First-principles data

## trigonal TiWC (space group P3m1, No. 156)
r2SCAN results
volume: 12 Å³/atom

## InAuPdSb (space group P3m1), on the lattice of InAuCuSb
PW91 results
density of states within about 0.2 eV of the Fermi level: 0.439 states/eV per atom
mean Fermi velocity: 7.349 10⁵ m/s

## cubic TaWMoAl (space group F4̄3m, No. 216)
LDA results
volume: 15 Å³/atom

## CaC2-type strontium acetylide
r2SCAN results
calculated band gap: 2.0 eV